Within r2SCAN+rVV10, orthorhombic C$_4$N$_4$S$_3$ (Pbcn) is found to have a theoretical density of 1.96 g cm⁻³, an energy relative to competing phases of 564 meV atom⁻¹ and a cohesive energy of the solid of 4.84 eV per atom.

CdCl2 (P-3m1) was studied in r2SCAN+rVV10, where its theoretical density equals 4.11 g cm⁻³, its energy relative to competing phases equals -121 meV atom⁻¹ and its cohesive energy of the solid equals 2.75 eV per atom. Experimentally, CdCl2 (R-3m) has a density of 4.05 g/cm³ (given as relative density) and a cohesive energy of 2.57 eV per atom (heats of formation).

Within GGA-PBEsol, rhombohedral CuHf$_{32}$C$_{28}$S$_8$ (R3m) is found to have a theoretical density of 11.34 g cm⁻³, an energy relative to competing phases of 66 meV atom⁻¹ and a density of states at the Fermi level of 0.12 per eV per atom.

Within r²SCAN, orthorhombic Sc$_6$BiSe$_4$ (Cmcm) is found to have a theoretical density of 5.52 g cm⁻³, an energy relative to competing phases of 45 meV atom⁻¹, a cohesive energy of the solid of 4.79 eV per atom and a density of states at the Fermi level of 0.71 per eV per atom.

Within r2SCAN+rVV10, HgZnBeTe3 (Imm2) is found to have a theoretical density of 6.47 g cm⁻³, an energy relative to competing phases of 39 meV atom⁻¹ and a cohesive energy of the solid of 2.65 eV per atom.

rhombohedral Zr$_3$BaN$_4$ (R$\bar{3}$m) was studied in r²SCAN, where its theoretical density equals 6.99 g cm⁻³, its cohesive energy of the solid equals 6.46 eV per atom and its density of states at the Fermi level equals 0.274 per eV per atom.

Within r2SCAN+rVV10, tetragonal LaSr$_6$Ba$_2$AsS$_8$ (P4$_2$/mnm) is found to have a theoretical density of 4.07 g cm⁻³, an energy relative to competing phases of 44 meV atom⁻¹ and a cohesive energy of the solid of 5.03 eV per atom.

Within r²SCAN, orthorhombic VNb$_2$Li$_3$O$_6$ (Cmcm) is found to have a theoretical density of 5.40 g cm⁻³, an energy relative to competing phases of 3 meV atom⁻¹ and a cohesive energy of the solid of 5.85 eV per atom.

Within r²SCAN, trigonal Cu$_2$S (P$\bar{3}$1c) is found to have a theoretical density of 5.92 g cm⁻³, an energy relative to competing phases of 109 meV atom⁻¹ and a cohesive energy of the solid of 3.69 eV per atom. In the lab, Cu2S (orthorhombic chalcocite, P21/c) shows a density of 5.76 g/cm³. In the lab, Cu2S (phase not stated) shows a cohesive energy of 3.55 eV per atom (heats of formation).

trigonal WV$_{12}$Ta$_7$S$_{38}$ (P3) was studied in r²SCAN, where its theoretical density equals 4.83 g cm⁻³, its energy relative to competing phases equals 47 meV atom⁻¹, its cohesive energy of the solid equals 5.10 eV per atom and its density of states at the Fermi level equals 0.20 per eV per atom.

Within r2SCAN+rVV10, orthorhombic In$_2$BiS$_4$ (Imma) is found to have a theoretical density of 5.25 g cm⁻³, an energy relative to competing phases of 119 meV atom⁻¹, a cohesive energy of the solid of 3.40 eV per atom and a density of states at the Fermi level of 0.25 per eV per atom.

tetragonal NiMg$_2$F$_6$ (P4$_2$/mnm) was studied in r²SCAN, where its theoretical density equals 3.74 g cm⁻³, its energy relative to competing phases equals 3 meV atom⁻¹ and its cohesive energy of the solid equals 4.79 eV per atom.